tetragonal ordered In0.25Al0.75N (I-42m)
functional: r²SCAN
enthalpy of formation: -1.2 eV atom⁻¹

CsSiTe2 (C2/m)
functional: r²SCAN
enthalpy of formation: -0.6 eV atom⁻¹

tetragonal Ag2GeMgS4 (I-4)
functional: r2SCAN+rVV10
enthalpy of formation: -0.6 eV atom⁻¹

orthorhombic CsCuHfSe3 (Pnma)
functional: r2SCAN+rVV10
enthalpy of formation: -1.3 eV atom⁻¹

monoclinic PbRb2S3 (C2/m)
functional: r²SCAN
enthalpy of formation: -0.9 eV atom⁻¹

SnVO4 (Cmmm)
functional: r2SCAN+rVV10
enthalpy of formation: -2.3 eV atom⁻¹

hexagonal CsMo3Te3 (P63/m)
functional: r2SCAN+rVV10
enthalpy of formation: -0.6 eV atom⁻¹

tetragonal Cr2Ti (P4/nmm)
functional: r²SCAN
enthalpy of formation: 0.1 eV atom⁻¹

monoclinic CuO32Sc7Y8 (Cm)
functional: r²SCAN
enthalpy of formation: -3.0 eV atom⁻¹

tetragonal BaPd2Si2 (I4/mmm)
functional: r²SCAN
enthalpy of formation: -0.7 eV atom⁻¹

monoclinic AsBiS3 (P21/c)
functional: r2SCAN+rVV10
enthalpy of formation: -0.3 eV atom⁻¹

tetragonal CsGa4PtSn2 (P4/mmm)
functional: r²SCAN
enthalpy of formation: -0.3 eV atom⁻¹

orthorhombic CaNbO3
functional: GGA-PBEsol
enthalpy of formation: -2.9 eV atom⁻¹

cubic C27CaTa26 (Fm-3m)
functional: r²SCAN
enthalpy of formation: -0.7 eV atom⁻¹

rhombohedral As4ClCs3O12Ta2 (R-3)
functional: r²SCAN
enthalpy of formation: -2.1 eV atom⁻¹

monoclinic O5TiW (P21)
functional: GGA-PBEsol
enthalpy of formation: -2.5 eV atom⁻¹

PaSiSe (I4/mmm)
functional: r²SCAN
enthalpy of formation: -1.1 eV atom⁻¹

orthorhombic Ac2PtSn6 (Cmmm)
functional: r²SCAN
enthalpy of formation: -0.6 eV atom⁻¹

triclinic Bi2Cd7Mg16Te23 (P1)
functional: HSEsol
enthalpy of formation: -0.8 eV atom⁻¹

orthorhombic CoGe2Rh (Pmc21)
functional: r²SCAN
enthalpy of formation: -0.3 eV atom⁻¹

triclinic Ca15Ge9O32 (P1)
functional: r²SCAN
enthalpy of formation: -2.7 eV atom⁻¹

B8 BaO
functional: r2SCAN0
enthalpy of formation: -2.7 eV atom⁻¹
observed: BaO (Fm-3m): formation enthalpy = -133 kcal/mol (291 K)

trigonal Al2Li2Mg3Se5Te2 (P-3m1)
functional: r2SCAN+rVV10
enthalpy of formation: -1.1 eV atom⁻¹

triclinic In17Mo2O36RuW (P1)
functional: r²SCAN
enthalpy of formation: -1.8 eV atom⁻¹

Cd2ZnBeTe4 (I-42m)
functional: r²SCAN
enthalpy of formation: -0.5 eV atom⁻¹

bismutohauchecornite (Bi2Ni9S8)
functional: r²SCAN
enthalpy of formation: -0.4 eV atom⁻¹

tetragonal Al2Ba2La8O3Sb2 (I4/mmm)
functional: r2SCAN+rVV10
enthalpy of formation: -1.6 eV atom⁻¹

cubic Br2Eu (Pa-3)
functional: r2SCAN+rVV10
enthalpy of formation: -2.3 eV atom⁻¹
observed: Br2Eu (tetragonal, P4/n): formation enthalpy = -719.6 kJ/mol, or -2.486 eV/atom (298.15 K)

Nb12N13 (I-4m2)
functional: r²SCAN
enthalpy of formation: -1.3 eV atom⁻¹

cubic Cu12Si (Im-3)
functional: r²SCAN
enthalpy of formation: 0.0 eV atom⁻¹

Ti2Mo2N3 (Cmmm)
functional: GGA-PBEsol
enthalpy of formation: -1.2 eV atom⁻¹

orthorhombic ordered TiGe0.5Si1.5 (Pmmn)
functional: r²SCAN
enthalpy of formation: -0.5 eV atom⁻¹